First-principles data

anatase (titanium dioxide), for T = 300 K / r2SCAN / cubic-to-harmonic force ratio in percent at classical thermal displacements: 13 / Γ_4ph as a percentage of Γ_total for heat-carrying phonons: 12 / off-diagonal contribution to lattice thermal conductivity in percent: 6
Zn2NI (Pnma), at 300 K / r2SCAN / cubic-to-harmonic force ratio in percent at classical thermal displacements: 17 / Γ_4ph as a percentage of Γ_total for heat-carrying phonons: 33 / off-diagonal contribution to lattice thermal conductivity in percent: 16
SrPt2O6 (P-31m, no. 162), for T = 600 K / r2SCAN / cubic-to-harmonic force ratio in percent at classical thermal displacements: 20 / Γ_4ph as a percentage of Γ_total for heat-carrying phonons: 12 / off-diagonal contribution to lattice thermal conductivity in percent: 7
Cd4SeS3 (R3m, no. 160), for T = 300 K / r²SCAN+rVV10 / cubic-to-harmonic force ratio in percent at classical thermal displacements: 24 / Γ_4ph as a percentage of Γ_total for heat-carrying phonons: 37 / off-diagonal contribution to lattice thermal conductivity in percent: 2
Mn2Ge (P63/mmc, no. 194), for T = 300 K / r2SCAN / cubic-to-harmonic force ratio in percent at classical thermal displacements: 19 / Γ_4ph as a percentage of Γ_total for heat-carrying phonons: 9 / off-diagonal contribution to lattice thermal conductivity in percent: 5
SrNb8O14 (Pbam), at 600 K / r2SCAN / cubic-to-harmonic force ratio in percent at classical thermal displacements: 19 / Γ_4ph as a percentage of Γ_total for heat-carrying phonons: 18 / off-diagonal contribution to lattice thermal conductivity in percent: 37
NbGe2 (P6222), at 600 K / r2SCAN / cubic-to-harmonic force ratio in percent at classical thermal displacements: 20 / Γ_4ph as a percentage of Γ_total for heat-carrying phonons: 15 / off-diagonal contribution to lattice thermal conductivity in percent: 5
Cu2ZnO4 (R3m, no. 160), for T = 600 K / r2SCAN / cubic-to-harmonic force ratio in percent at classical thermal displacements: 27 / Γ_4ph as a percentage of Γ_total for heat-carrying phonons: 9 / off-diagonal contribution to lattice thermal conductivity in percent: 8